Simulation summary

Calculations on the reaction Si-OH + HBr → Si-Br + H2O of one molecule with one Si-OH bond in amorphous SiO2 with one OH group to six Si (modelled as Si36O75H6) (lowest found in a search over such bonds) with PBE0-D3(BJ) on r²SCAN+rVV10 geometries (remark: barely checked against measurements; the glass is a bond-switching model; probably about 0.2 eV too low, to judge by coupled cluster on molecules) yield a transition-state energy (relative to the free gas and the empty glass) of 0.57 eV.
With r²SCAN on r²SCAN+rVV10 geometries, we obtain for the reaction Ca-O + H2 → Ca-H + H-O of one molecule with one Ca-O bond in CaMgSi2O6 with an amorphous structure (lowest-lying among such bonds considered) (remark: barely checked against measurements; a learned potential made the glass; probably about 0.2 eV too low, to judge by coupled cluster on molecules; the search is unsure in glasses with a metal; the attacked bond doesn't fully break) a transition-state energy (relative to the free gas and the empty glass) of 1.01 eV.
Calculations on the reaction Hf-O + HBr → Hf-Br + H-O of one molecule with one Hf-O bond in amorphous Hf2Si2O5N2 (at one 2.02 Å bond picked for a low transition state, with the attacked Hf bonded to 3 O and 2 N, and the leaving O to 1 Si and 1 Hf at an angle of 104° to the bond) with rev-vdW-DF2 on r²SCAN+rVV10 geometries (remark: barely checked against measurements; a learned potential made the glass; probably about 0.2 eV too low, to judge by coupled cluster on molecules; the search is unsure in glasses with a metal; the attacked bond doesn't fully break) yield a transition-state energy (relative to the free gas and the empty glass) of 0.68 eV and an activation barrier (from the molecule's lowest state beside the bond) of 0.14 eV.
With r²SCAN on r²SCAN+rVV10 geometries, we obtain for the reaction Si-O + H2 → Si-H + H-O of one molecule with one Si-O bond in La2Si2O7 with an amorphous structure (at one 1.63 Å bond chosen for a low-energy saddle point, where the Si under attack has 4 O neighbours and the leaving O has 1 Si and 2 La, its other bonds lying at 99° and 124° to this one) (remark: barely checked against measurements; a learned potential made the glass; other bonds change too; probably about 0.2 eV too low, to judge by coupled cluster on molecules; the search is unsure in glasses with a metal; the highest of 2 saddles; includes a lasting rearrangement of the glass; a higher saddle may lie on the way) a transition-state energy (relative to the free gas and the empty glass) of 1.74 eV.
With r²SCAN+rVV10, we obtain for the reaction Si-C + HBr → Si-Br + H-C of one molecule with one Si-C bond in hybrid organosilica glass (SiCOH) with CH2 substituted for one in four bridging oxygens (simulation cell Si32C16O48H32) (3-bond average, typical sites) (remark: barely checked against measurements; the glass is a bond-switching model; probably about 0.2 eV too low, to judge by coupled cluster on molecules) a transition-state energy (relative to the free gas and the empty glass) of 1.51 eV and an activation barrier (from the molecule's lowest state beside the bond) of 1.78 eV.
Calculations on the etch step (*Ge)2(*GeBr)GeBr + Br2(g) → (*Ge)2GeBr2 + *GeBr2 (Br2 breaking the Ge-Ge dimer bond) on Ge(100)(2×1) with two Br atoms per dimer (one on each Ge) (simulation box with 1.28 nm² in-plane area) with HSE06-D3(BJ)//r²SCAN+rVV10 (remark: r2SCAN+rVV10 missed its lab check on barriers; a lower path may exist) yield a transition-state energy (relative to the separated reactants) of 0.40 eV.
With HSE06-D3(BJ)//r²SCAN+rVV10, we obtain for the reaction O-Ga(NMe2)2* + H2O → O-Ga(NMe2)(OH)* + HNMe2 (co-reactant's ligand exchange; following O-H* + Ga(NMe2)3 → O-Ga(NMe2)2* + HNMe2; the grafted Ga is bonded to one O and one OH of the surface) on hydroxylated (110) face of rutile SnO2 with 4.7 terminal OH and 4.7 bridging OH per nm² (slab model with a 1.29 nm² lateral cell) (remark: r2SCAN+rVV10 missed its lab check on barriers; a barrierless path may exist; other bonds change too; sensitive to the slab's thickness; the reference surface relaxed to a lower form; the starting surface has a lower form; the surface rearranged as it relaxed) a transition-state energy (relative to the separated reactants) of 0.21 eV.
Calculations on the reaction B2H6(g) → BH3* + BH3* (dissociative adsorption; the two halves go to opposite ends of two neighbouring dimers) at whichever two nearby dimer atoms give the lowest path (bare Si and bare Si) on clean Si(001)-2×1 (2.36 nm² cell) with RPBE//r²SCAN+rVV10 (remark: r2SCAN+rVV10 missed its lab check on barriers) yield a transition-state energy (relative to the separated reactants) of 0.32 eV.
Calculations on the reaction AlCH3(g) + NH2* → NH(AlH(CH3))* (insertion in a surface bond) at a surface Al atom on H-terminated AlN(0001) apart from the reaction site (three-quarters of the surface atoms H-terminated, an adjacent Al among them, A = 1.00 nm² per cell) with HSE06-D3(BJ)//r²SCAN+rVV10 (remark: not checked against measurements; a lower path may exist; the path was followed in a higher electronic state; the surface rearranged as it relaxed) yield a transition-state energy (relative to the separated reactants) of -1.49 eV and a reverse barrier of 2.11 eV.
With RPBE//r²SCAN+rVV10, we obtain for the reaction O-AlMeCl* + O3 → O-AlCl(OOOMe)* (oxidant's insertion; following O-H* + AlMe2Cl → O-AlMeCl* + CH4; the grafted Al is bonded to one O and two OH of the surface) on α-Al2O3(0001), hydroxylated, 15.3 bridging OH groups/nm² (slab model with a 1.37 nm² lateral cell) (remark: not checked against measurements; a barrierless path may exist; a higher saddle may lie on the way; one determinant describes ozone poorly; the saddle covers only a later part of the step) a transition-state energy (relative to the separated reactants) of -0.59 eV.
With r²SCAN+rVV10, we obtain for the reaction La-O + H2O → La-OH + H-O of one molecule with one La-O bond in La2Hf2O7 with an amorphous structure (at one 2.42 Å bond chosen for a low-lying TS, where the attacked La has 6 O neighbors and the leaving O has 1 Hf and 2 La, at 104° and 131° to the bond) (remark: barely checked against measurements; a learned potential made the glass; other bonds change too; probably about 0.2 eV too low, to judge by coupled cluster on molecules; the search is unsure in glasses with a metal; the attacked bond doesn't fully break; the energy may include a settling of the glass) a transition-state energy (relative to the free gas and the empty glass) of -0.97 eV.
Calculations on the reaction Zr-O + HBr → Zr-Br + H-O of one molecule with one Zr-O bond in amorphous ZrO2 (at one 1.96 Å bond picked for a low transition state, with the attacked Zr bonded to 6 O, and the leaving O to 2 Zr at an angle of 146° to the bond) with r²SCAN+rVV10 (remark: barely checked against measurements; a learned potential made the glass; other bonds change too; probably about 0.2 eV too low, to judge by coupled cluster on molecules; the search is unsure in glasses with a metal) yield a transition-state energy (relative to the free gas and the empty glass) of 1.22 eV.